First-principles data

interstitial N₂ molecule in a-InZnO with In:Zn = 2:1, total charge 0, nitrogen present as molecular N₂, not bound to any metal atom by DFT (r2SCAN) (remark: a learned potential made the glass) → bond length d(N-N) 1.094 Å, maximum harmonic wavenumber ν̃_max of the defect atoms, host held fixed 2383 cm-1, mean Bader atomic charge QB of the specified N atoms -0.04 e
interstitial molecular N₂ in low-density amorphous InGaZnO₄ (ρ = 5.24 g/cm³), total charge 0, nitrogen present as molecular N₂, not bound to any metal atom by DFT (r2SCAN) (remark: a learned potential made the glass) → bond length d(N-N) 1.093 Å, maximum harmonic wavenumber ν̃_max of the defect atoms, host held fixed 2414 cm-1, mean Bader atomic charge QB of the specified N atoms -0.01 e
an interstitial N2 molecule in amorphous In-Ga-Zn oxide (In:Ga:Zn = 2:2:1), charge 0, as an N2 molecule, with N bonded to no metal, and N bonded to no metal by DFT (r2SCAN) (remark: a learned potential made the glass) → bond length d(N-N) 1.097 Å, maximum harmonic wavenumber ν̃_max of the defect atoms, host held fixed 2355 cm-1, mean Bader atomic charge QB of the specified N atoms -0.05 e
interstitial N₂ molecule in a-InZnO with In:Zn = 1:3, charge 0, as an N2 molecule, with N bonded to Zn at 2.27 Å, and N bonded to no metal by DFT (r2SCAN) (remark: a learned potential made the glass) → bond length d(N-N) 1.099 Å, maximum harmonic wavenumber ν̃_max of the defect atoms, host held fixed 2322 cm-1, mean Bader atomic charge QB of the specified N atoms -0.07 e
interstitial N₂ molecule in a-InGaO with In:Ga = 1:2, total charge 0, nitrogen present as molecular N₂, not bound to any metal atom by DFT (r2SCAN) (remark: a learned potential made the glass) → bond length d(N-N) 1.095 Å, maximum harmonic wavenumber ν̃_max of the defect atoms, host held fixed 2375 cm-1, mean Bader atomic charge QB of the specified N atoms -0.05 e
an interstitial N2 molecule in amorphous Ga2O3, charge 0, as an N2 molecule, with N bonded to no metal, and N bonded to no metal by DFT (r2SCAN) (remark: a learned potential made the glass) → bond length d(N-N) 1.097 Å, maximum harmonic wavenumber ν̃_max of the defect atoms, host held fixed 2357 cm-1, mean Bader atomic charge QB of the specified N atoms -0.05 e
an interstitial N2 molecule in amorphous In-Ga-Zn oxide (In:Ga:Zn = 3:1:1), charge 0, as an N2 molecule, with N bonded to no metal, and N bonded to no metal by DFT (r2SCAN) (remark: a learned potential made the glass) → bond length d(N-N) 1.095 Å, maximum harmonic wavenumber ν̃_max of the defect atoms, host held fixed 2381 cm-1, mean Bader atomic charge QB of the specified N atoms -0.04 e
an interstitial N2 molecule in amorphous Ga-Zn oxide (Ga:Zn = 2:1), charge 0, as an N2 molecule, with N bonded to no metal, and N bonded to Zn at 2.50 Å by DFT (r2SCAN) (remark: a learned potential made the glass) → bond length d(N-N) 1.095 Å, maximum harmonic wavenumber ν̃_max of the defect atoms, host held fixed 2376 cm-1, mean Bader atomic charge QB of the specified N atoms -0.04 e
an interstitial N2 molecule in amorphous In-Ga-Zn oxide (In:Ga:Zn = 2:3:1), charge 0, as an N2 molecule, with N bonded to no metal, and N bonded to no metal by DFT (r2SCAN) (remark: a learned potential made the glass) → bond length d(N-N) 1.095 Å, maximum harmonic wavenumber ν̃_max of the defect atoms, host held fixed 2371 cm-1, mean Bader atomic charge QB of the specified N atoms -0.06 e
interstitial N₂ molecule in amorphous In-Ga-Zn oxide (In:Ga:Zn = 1:3:2), charge 0, as an N2 molecule, with N bonded to Zn at 2.29 Å, and N bonded to no metal by DFT (r2SCAN) (remark: a learned potential made the glass) → bond length d(N-N) 1.098 Å, maximum harmonic wavenumber ν̃_max of the defect atoms, host held fixed 2337 cm-1, mean Bader atomic charge QB of the specified N atoms -0.07 e
interstitial N₂ molecule in amorphous In-Ga-Zn oxide (In:Ga:Zn = 2:1:2), total charge 0, nitrogen present as molecular N₂, not bound to any metal atom by DFT (r2SCAN) (remark: a learned potential made the glass) → bond length d(N-N) 1.098 Å, maximum harmonic wavenumber ν̃_max of the defect atoms, host held fixed 2344 cm-1, mean Bader atomic charge QB of the specified N atoms -0.06 e
interstitial N₂ molecule in a-InGaO with In:Ga = 3:1, charge 0, as an N2 molecule, with N bonded to no metal, and N bonded to In at 2.51 Å by DFT (r2SCAN) (remark: a learned potential made the glass) → bond length d(N-N) 1.097 Å, maximum harmonic wavenumber ν̃_max of the defect atoms, host held fixed 2351 cm-1, mean Bader atomic charge QB of the specified N atoms -0.06 e
an interstitial N2 molecule in amorphous In-Ga-Zn oxide (In:Ga:Zn = 5:1:6), charge 0, as an N2 molecule, with N bonded to no metal, and N bonded to Zn at 2.46 Å by DFT (r2SCAN) (remark: a learned potential made the glass) → bond length d(N-N) 1.096 Å, maximum harmonic wavenumber ν̃_max of the defect atoms, host held fixed 2355 cm-1, mean Bader atomic charge QB of the specified N atoms -0.06 e
an interstitial N2 molecule in amorphous Ga-Zn oxide (Ga:Zn = 1:1), charge 0, as an N2 molecule, with N bonded to no metal, and N bonded to Zn at 2.21 Å by DFT (r2SCAN) (remark: a learned potential made the glass) → bond length d(N-N) 1.094 Å, maximum harmonic wavenumber ν̃_max of the defect atoms, host held fixed 2391 cm-1, mean Bader atomic charge QB of the specified N atoms -0.04 e
interstitial N₂ molecule in amorphous In-Ga-Zn oxide (In:Ga:Zn = 3:2:1), charge 0, as an N2 molecule, with N bonded to no metal, and N bonded to In at 2.63 Å by DFT (r2SCAN) (remark: a learned potential made the glass) → bond length d(N-N) 1.096 Å, maximum harmonic wavenumber ν̃_max of the defect atoms, host held fixed 2364 cm-1, mean Bader atomic charge QB of the specified N atoms -0.05 e
interstitial N₂ molecule in amorphous In-Ga-Zn oxide (In:Ga:Zn = 10:1:1), total charge 0, nitrogen present as molecular N₂, not bound to any metal atom by DFT (r2SCAN) (remark: a learned potential made the glass) → bond length d(N-N) 1.098 Å, maximum harmonic wavenumber ν̃_max of the defect atoms, host held fixed 2337 cm-1, mean Bader atomic charge QB of the specified N atoms -0.06 e